Computed values

Pt2Ni3 (I4/mmm), (110)-oriented surface, 7.6 Å thick film by HSE06 hybrid DFT (remark: doubtful: it includes the strain energy of another functional's geometry) -> specific surface energy 1.74 J m⁻²
CuBSTe (I2_12_12_1) by HSE03+SOC -> polycrystalline transverse sound velocity 2.837 km/s, Debye characteristic temperature from elastic data 360.4 K
Ag4Al3 (R3) by DFT (PBEsol) -> average volume per atom 16.1 Å3/atom
Ta3V2C5 (I4/mmm) by PET-OMAD-S (machine-learned potential) -> softest optical mode frequency at q = 0 (negative if unstable) 80.22 cm-1